First-principles data

crystal & space group & system & functional & theoretical band-gap energy [eV] & experiment \\
\hline
Sn$_5$Si$_2$C & P3m1 & under an applied pressure of 2 GPa & TM & 0.0 & - \\
Ca$_2$RuZn$_3$ & R$\bar{3}$m & - & vdW-DF-cx & 0.0 & - \\
Ba$_2$Mg$_2$P$_2$O & I4/mmm & - & HSE06 & 1.0 & - \\
Cd3Ag & Cmmm & - & r²SCAN+SOC & 0.0 & - \\
Cd$_2$HgBe$_2$Se$_5$ & R3m & lattice parameters set to Cd$_2$HgBe$_2$S$_5$ values & vdW-DF-cx & 0.7 & - \\
MgCoNi$_2$C & P4/mmm & - & MVS & 0.0 & - \\
CoB & Pnma & - & r²SCAN+rVV10 & 0.0 & band gap = 0 eV (a metal, no gap) \\
Ba$_2$ZnO$_2$Br$_2$ & C2/m & - & DD-RSH-CAM & 6.6 & - \\